* amorphous mixed oxide of indium, gallium and zinc in the atomic proportions 2:1:1, Zn atom (bonded to 4 O at 1.87 to 2.10 Å), no defects, quench #5: HSE06 on r2SCAN geometries (remark: such values missed their lab check; a learned potential made the glass) quadrupole coupling C_Q of ⁶⁷Zn -22.7 MHz
* polar Pca2₁ phase of ZrO₂ with 6.25 cat.% La and 6.25 cat.% Ta, biaxially strained (0%) (001) film, one Zr₂₈La₂Ta₂O₆₄ special quasi-random supercell, monodomain state, direction 1 the long axis and direction 3 the polar axis, with P measured from fluorite: r2SCAN+rVV10 (remark: not checked against measurements) elastic constant C11 343 GPa, elastic constant C22 375 GPa, elastic constant C33 355 GPa, elastic constant C23 128 GPa, elastic constant C13 105 GPa, elastic constant C12 138 GPa
* SiMeCl3 adsorbed on α-cristobalite SiO2(101) with 4.9 single silanols per nm², molecular adsorption, coverage 0.61 nm⁻²: r2SCAN+rVV10 shortest hydrogen bond (O-H···Cl, from the surface's H to the acceptor) 2.53 Å, largest change in Si-Cl bond length on adsorption 0.017 Å, largest change in Si-C bond length on adsorption -0.007 Å, largest change in C-H bond length on adsorption 0.001 Å
* polar o-phase HfO₂ with Ce on 6.25% of cation sites, the dopants occupying neighbouring cation planes one after another, perpendicular to the Pca2_1 c axis, σ = 0, Hf₃₀Ce₂O₆₄ simulation cell, monodomain, direction 1 = longest axis, direction 3 = +P defined from the fluorite structure: PBEsol (remark: not checked against measurements) piezoelectric constant e33 -1.45 C/m², piezoelectric constant e31 -1.53 C/m², piezoelectric constant e32 -1.46 C/m², piezoelectric constant e15 -0.19 C/m², piezoelectric constant e24 0.68 C/m²
* one Cr atom on a perfect, vacancy-free 1T-ZrS₂ ML sheet (freestanding): HSE06+rVV10 on r2SCAN+rVV10 geometries (remark: the same calculation in r2SCAN+rVV10 missed its lab check) binding energy (at its deepest site, against the free atom, positive if bound) 2.50 eV
* gaseous TaCl3(NH2), name: amidotrichlorotantalum: binary-encounter-Bethe (BEB) theory on Hartree-Fock orbitals with an ωB97M-V threshold (remark: not checked against measurements; Hartree-Fock's electronic state may differ from DFT's) total electron-impact ionization cross section at 8 eV 0.0904 Å², total electron-impact ionization cross section at 10 eV 0.330 Å², total electron-impact ionization cross section at 12 eV 0.561 Å², total electron-impact ionization cross section at 15 eV 1.98 Å², total electron-impact ionization cross section at 20 eV 5.82 Å², total electron-impact ionization cross section at 30 eV 10.8 Å²
* amorphous mixed oxide of indium, gallium and zinc in the atomic proportions 5:1:3, O atom (bonded to 3 In; 3.05 Å from the defect) at an O vacancy holding one H (charge +1; as H on metal; the missing O was bonded to 3 In and 1 Zn; nearest metals In at 1.9 Å, In at 2.5 Å, In at 2.5 Å, Zn at 2.6 Å and In at 3.3 Å): LAK on r2SCAN geometries (remark: such values missed their lab check; a learned potential made the glass; includes a lasting rearrangement of the glass) quadrupole coupling C_Q of ¹⁷O 4.22 MHz
* the gas-phase dissociative ionization e⁻ + SiF2Cl → SiFCl⁺ + F + 2 e⁻: ωB97M-V//ωB97X-D3(BJ) (remark: not checked against measurements) thermochemical threshold energy at 0 K 14.51 eV
* gas-phase reaction SbMe2(NiPr2) → SbMe2 + NiPr2: ωB97M-V//PBE0-D3(BJ) (remark: not checked against measurements) bond dissociation enthalpy at 298 K 215.1 kJ/mol, Gibbs energy of reaction at 298 K and 1 bar 157 kJ/mol, Gibbs energy of reaction at 500 K and 1 bar 117 kJ/mol, Gibbs energy of reaction at 700 K and 1 bar 78 kJ/mol
* isolated neutral Ge–Lu atom pair, lowest state found, referenced to the free atoms: scalar-relativistic LDA (remark: not checked against measurements) interaction energy (0.35 Å apart) 7940.7 eV, interaction energy (0.4 Å apart) 5350.2 eV, interaction energy (0.45 Å apart) 3739.6 eV, interaction energy (0.5 Å apart) 2684.7 eV, interaction energy (0.6 Å apart) 1436.4 eV, interaction energy (0.7 Å apart) 784.7 eV
* MoOBr₂* → MoOBr* + Br* on the Mo/N-terminated β-Mo₂N(001) surface: r2SCAN+rVV10//rev-vdW-DF2 (remark: this method puts whole depositions too far uphill) reaction energy (each species adsorbed separately) -1.00 eV
* HfF₄(100), reaction Hf* + 4 F* + 4 Sn(acac)2(g) → Hf vacancy + Hf(acac)4(g) + 4 SnF(acac)(g) at a top Hf atom (originally bonded to 6 F), simulation cell with a 1.52 nm² cross-section parallel to the surface: RPBE//r2SCAN+rVV10 (remark: r2SCAN+rVV10 missed its lab check on which materials etch) overall reaction energy per atom removed 0.43 eV
* oxygen vacancy (V_O) in the vicinity of the Al₂O₃/Al₀.₂₅Ga₀.₇₅N(0001) interface, 0.8 Å deep in a-Al₂O₃ on Ga-face Al₀.₂₅Ga₀.₇₅N (0001), interface 1: HISS (remark: one site in one model; a metastable level in HSE06; a nearby site is lower; a lower state of another sort isn't counted; a lower structure may be missing; the same calculation in HSE06 missed its lab check) transition level above valence band of Al0.25Ga0.75N (+2/+1) 2.91 eV
* gas-phase NH₂ elimination from V(NH₂)₃⁻ yielding V(NH₂)₂⁻: ωB97M-V//ωB97X-D3(BJ) (remark: not checked against measurements; a ground state's spin is unsure) dissociation energy at 0 K 3.68 eV
* SiH₂Br₂(a) → SiH₂Br(a) + Br(a) on the Si-terminated (101̄2) face of TaSi₂: harmonic transition-state theory on r2SCAN+rVV10//rev-vdW-DF2 (remark: the same calculation in rev-vdW-DF2 missed its lab check on barriers; it probably has a faster way to split) log10 of the forward rate constant in s⁻¹ (200 °C) 11.1, log10 of the forward rate constant in s⁻¹ (300 °C) 11.4, log10 of the forward rate constant in s⁻¹ (400 °C) 11.6, log10 of the backward rate constant in s⁻¹ (300 °C, per site at unit coverages) 3.6, log10 of the reaction probability per collision from the gas (300 °C) 0.0
* polar orthorhombic (Pca21) ZrO₂ with Ce on 6.25% of the cation sites, biaxially strained (+1%) (001) film, one Zr₃₀Ce₂O₆₄ special quasi-random supercell, monodomain state, direction 1 the long axis and direction 3 the polar axis, with P measured from fluorite: r2SCAN+rVV10 (remark: not checked against measurements) piezoelectric constant d33,f of a clamped film (along its normal) -5.94 pm/V
* 4H-CSi [P6₃mc], Rh-on-Si substitution, most stable configuration of each charge state: HSE06 (remark: not checked against measurements) lowest principal value of the elastic dipole (positive if it expands the crystal) (charge +1, Fermi level at the valence band top) 3.4 eV, middle principal value of the elastic dipole (positive if it expands the crystal) (charge +1, Fermi level at the valence band top) 7.3 eV, highest principal value of the elastic dipole (positive if it expands the crystal) (charge +1, Fermi level at the valence band top) 7.3 eV
* [MoOF₄(OH)]⁻ = [MoO₂F₄]²⁻ + H⁺ (aqueous): DLPNO-CCSD(T)/CBS//B3LYP-D4 plus ωB97M-V/SMD solvation with no outer waters and a literature proton hydration energy (remark: the same calculation in ωB97M-V/SMD missed its lab check; the method's mean absolute error on like measurements is 4.4 log units) pKa at 25 °C -3.4
* gaseous MgClBr, name: bromochloromagnesium: binary-encounter-Bethe (BEB) theory on Hartree-Fock orbitals with an ωB97M-V threshold (remark: not checked against measurements) total electron-impact ionization cross section at 100 eV 9.13 Å², total electron-impact ionization cross section at 200 eV 6.77 Å², total electron-impact ionization cross section at 500 eV 3.76 Å², total electron-impact ionization cross section at 1000 eV 2.23 Å²
* the reactant complex of the gas-phase protolysis MoCl5 + CH3OH → Mo(CH3O)Cl4 + HCl, doublet: ωB97M-V//ωB97X-D3(BJ) (remark: not checked against measurements) enthalpy at 298 K relative to the separated reactants -70.4 kJ/mol
* clean Si(001)-2×1, band of the symmetric Ge-Si stretch of SiH2 bonded to two Ge (one mode per cell) at the reacting site after the step SiH2(g) → SiH2* (at the two atoms of one dimer (bare Ge and bare Ge)), 2.4 nm² cell: PBEsol (remark: the product may have lower forms) harmonic wavenumber 382 cm-1
* isolated Hf atom on defective free-standing ML 1H-NbS₂ (one V_S, upper S sublayer): r2SCAN+rVV10 on rev-vdW-DF2 geometries (remark: not checked against measurements; noisy, as this method makes the sheet falsely magnetic) barrier to pass through the sheet from where it lands (from above) 1.72 eV, barrier to pass through the sheet from where it lands (from below) 2.00 eV
* gaseous GaBr3⁺, doublet, cation of: gallium tribromide: ωB97X-D3(BJ) zero-point energy 0.074 eV
* antipolar orthorhombic (Pbca) HfO2 with Al on 3.12% of the cation sites and Nb on 3.12% of the cation sites, stress-free, one quasi-random Hf30AlNbO64 cell: r2SCAN+rVV10 effective coordination number of O 3.4, mean bond length of O 2.122 Å
* amorphous mixed oxide of indium, gallium and zinc in the atomic proportions 1:3:2, H atom (neighbours Ga at 1.65 Å (which has 3 O), Ga at 1.85 Å (3 O); nearest O at 2.70 and 2.74 Å) at an O vacancy holding one H (charge +1; as H on metal; the missing O was bonded to 3 Ga; nearest metals Ga at 1.7 Å, Ga at 2.0 Å, Ga at 2.2 Å, Ga at 3.5 Å and Ga at 3.5 Å): HSE06 on r2SCAN geometries (remark: such values missed their lab check, which had only other elements; a learned potential made the glass) quadrupole coupling C_Q of ²H 0.063 MHz, field-gradient asymmetry η 0.43
* H interstitial in amorphous In-Ga-Zn-O (In:Ga:Zn = 1:1:4), 156-atom supercell, sample 4: DD-PBE0 + transition-state theory with r2SCAN prefactors (remark: a learned potential made the glass; the activation energy is too high, to judge by measurements) log10 of the defect's diffusivity in cm²/s (at 100 °C, Fermi level at the conduction band minimum, with trapping at charge -1) -26.4, log10 of the defect's diffusivity in cm²/s (at 200 °C, Fermi level at the conduction band minimum, with trapping at charge -1) -21.0, log10 of the defect's diffusivity in cm²/s (at 300 °C, Fermi level at the conduction band minimum, with trapping at charge -1) -17.4, log10 of the defect's diffusivity in cm²/s (at 400 °C, Fermi level at the conduction band minimum, with trapping at charge -1) -14.9
* AlMe2Cl adsorbed on hydroxylated hexagonal La2O3(0001), with 10.0 OH per nm², molecular adsorption, coverage 0.83 nm⁻²: rev-vdW-DF2//r2SCAN+rVV10 (remark: not checked against measurements; one of several forms of this termination; the surface is metastable, as it has a lower form) adsorption energy (against half a free [AlMe2Cl]2 molecule) -1.87 eV
* dissociation of AlH(CH₃)₂* into Al(CH₃)₂* and H* on the Al-terminated θ-CuAl₂(001) surface precovered with 21.9 Cu atoms/nm², 1.46 nm² of surface per periodic cell: RPBE//rev-vdW-DF2 (remark: this method puts whole depositions too far uphill; the surface itself rearranges; the layer rearranges into a lower form than its reference; it may split as it lands; an adsorbed state may be short-lived; the layer has a lower arrangement that the search missed; the layer is metastable; the products may have a lower form, or attract) reaction energy (each species adsorbed separately) 1.21 eV
* clean Rh(111), N atom (bonded to N) of intact adsorbed N2, surface coverage 1.01 nm⁻²: PBEsol ΔSCF on r2SCAN+rVV10 geometries core-level N 1s binding energy (from the Fermi level, calibrated to one measured line) 398.91 eV
* amorphous InGaZnO4 (cooled at 270 K/ps), nearest metal to an H on metal at an O vacancy holding one H (charge -1; with two electrons trapped on metals): HSE06 ΔSCF on r2SCAN geometries (remark: not checked against measurements; a learned potential made the glass; most sites may ionize in a larger cell; some sites aren't minima in HSE06; some sites include a lasting rearrangement of the glass; most sites are probably less stable than at charge +1) scatter (1σ) of the core-level Ga 2p binding-energy shift (over 13 sites where that is Ga) 0.24 eV
* anatase TiO2 with 1 Si for Ti in 8 formula units, (101) film at -2% biaxial strain, space group Cm: r2SCAN+rVV10 (remark: not checked against measurements) strain energy relative to the stress-free cell 23.6 meV per formula unit, mean in-plane stress (positive if tensile) -5.6 GPa
* electron-impact ion-pair formation from gas-phase NbF₅(NH₃) producing NbF₅⁻ and NH₃⁺: r2SCAN-D4//ωB97X-D3(BJ) (remark: not checked against measurements) thermochemical threshold energy at 0 K 9.56 eV